Within AMSET without the carriers' screening of phonons (r²SCAN's bands fitted to HSE06's, with spin-orbit coupling), chalcopyrite ZnSiAs2 is found to have a fraction of electron scattering due to polar phonons in the pure crystal at 300 K of 90 %, an n-type power factor anisotropy at 300 K (AMSET, best-axis peak over worst-axis value at the same doping) of 1.2, an AMSET-calculated best-axis power factor (PF) at 300 K, maximized over electron concentration of 39.6 μW/(cm K²), an AMSET n-type conductivity at 300 K for n = 10¹⁹ cm⁻³ of 319 S/cm and an AMSET-calculated mobility at 300 K for an electron concentration of 10¹⁹ cm⁻³ of 199 cm²/(V s).
Within AMSET without the carriers' screening of phonons (r²SCAN's bands fitted to HSE06's, with spin-orbit coupling), monoclinic PbSc2Te4 (space group C2/m) is found to have a fraction of electron scattering due to polar phonons in the pure crystal at 300 K of 98 %, an n-type power factor anisotropy at 300 K (AMSET, best-axis peak over worst-axis value at the same doping) of 2.2, an AMSET-calculated best-axis power factor (PF) at 300 K, maximized over electron concentration of 15.4 μW/(cm K²), an AMSET n-type conductivity at 300 K for n = 10¹⁹ cm⁻³ of 103 S/cm and an AMSET-calculated mobility at 300 K for an electron concentration of 10¹⁹ cm⁻³ of 65 cm²/(V s).
defect chalcopyrite HgGa2Te4 was studied in AMSET without the carriers' screening of phonons (r²SCAN's bands fitted to HSE06's, with spin-orbit coupling), where its fraction of electron scattering due to polar phonons in the pure crystal at 300 K equals 93 %, its n-type power factor anisotropy at 300 K (AMSET, best-axis peak over worst-axis value at the same doping) equals 1.3, its AMSET-calculated best-axis power factor (PF) at 300 K, maximized over electron concentration equals 14.4 μW/(cm K²), its AMSET n-type conductivity at 300 K for n = 10¹⁹ cm⁻³ equals 325 S/cm and its AMSET-calculated mobility at 300 K for an electron concentration of 10¹⁹ cm⁻³ equals 203 cm²/(V s).
tetragonal Bi2OS2 (space group P4/nmm) (temperature: 300, carriers: electrons, doping: 19) was studied in r2SCAN meta-GGA, where its fraction of electron scattering due to polar phonons in the pure crystal at 300 K equals 94 %, its intrinsic electron–polar-phonon scattering rate at 300 K equals 57.0 per ps, its conduction-band deformation potential equals 5.1 eV and its ε∞ (AMSET input) equals 13.5.
LiBO2 (space group I-42d) was studied in AMSET without the carriers' screening of phonons (r²SCAN's bands fitted to HSE06's, with spin-orbit coupling), where its fraction of electron scattering due to polar phonons in the pure crystal at 300 K equals 77 %, its n-type power factor anisotropy at 300 K (AMSET, best-axis peak over worst-axis value at the same doping) equals 1.2, its AMSET-calculated best-axis power factor (PF) at 300 K, maximized over electron concentration equals 3.9 μW/(cm K²), its AMSET n-type conductivity at 300 K for n = 10¹⁹ cm⁻³ equals 94 S/cm and its AMSET-calculated mobility at 300 K for an electron concentration of 10¹⁹ cm⁻³ equals 59 cm²/(V s).
tetragonal S4N2 (space group P4_2nm) was studied in AMSET without the carriers' screening of phonons (r²SCAN's bands fitted to HSE06's, with spin-orbit coupling), where its fraction of electron scattering due to polar phonons in the pure crystal at 300 K equals 78 %, its n-type power factor anisotropy at 300 K (AMSET, best-axis peak over worst-axis value at the same doping) equals 2.8, its AMSET-calculated best-axis power factor (PF) at 300 K, maximized over electron concentration equals 3.8 μW/(cm K²), its AMSET n-type conductivity at 300 K for n = 10¹⁹ cm⁻³ equals 10 S/cm and its AMSET-calculated mobility at 300 K for an electron concentration of 10¹⁹ cm⁻³ equals 6 cm²/(V s).
tetragonal Ag3CuIn4Te8 (space group P-4) was studied in AMSET without the carriers' screening of phonons (r²SCAN's bands fitted to HSE06's, with spin-orbit coupling), where its fraction of electron scattering due to polar phonons in the pure crystal at 300 K equals 96 %, its n-type power factor anisotropy at 300 K (AMSET, best-axis peak over worst-axis value at the same doping) equals 1.1, its AMSET-calculated best-axis power factor (PF) at 300 K, maximized over electron concentration equals 5.8 μW/(cm K²), its AMSET n-type conductivity at 300 K for n = 10¹⁹ cm⁻³ equals 928 S/cm and its AMSET-calculated mobility at 300 K for an electron concentration of 10¹⁹ cm⁻³ equals 579 cm²/(V s).
CuGaSeS (space group I212121) was studied in AMSET without the carriers' screening of phonons (r²SCAN's bands fitted to HSE06's, with spin-orbit coupling), where its fraction of electron scattering due to polar phonons in the pure crystal at 300 K equals 95 %, its n-type power factor anisotropy at 300 K (AMSET, best-axis peak over worst-axis value at the same doping) equals 1.1, its AMSET-calculated best-axis power factor (PF) at 300 K, maximized over electron concentration equals 5.0 μW/(cm K²), its AMSET n-type conductivity at 300 K for n = 10¹⁹ cm⁻³ equals 426 S/cm and its AMSET-calculated mobility at 300 K for an electron concentration of 10¹⁹ cm⁻³ equals 266 cm²/(V s).
chalcopyrite CdSiAs2 (space group I-42d) was studied in AMSET without the carriers' screening of phonons (r²SCAN's bands fitted to HSE06's, with spin-orbit coupling), where its fraction of electron scattering due to polar phonons in the pure crystal at 300 K equals 95 %, its n-type power factor anisotropy at 300 K (AMSET, best-axis peak over worst-axis value at the same doping) equals 1.1, its AMSET-calculated best-axis power factor (PF) at 300 K, maximized over electron concentration equals 8.4 μW/(cm K²), its AMSET n-type conductivity at 300 K for n = 10¹⁹ cm⁻³ equals 1286 S/cm and its AMSET-calculated mobility at 300 K for an electron concentration of 10¹⁹ cm⁻³ equals 803 cm²/(V s).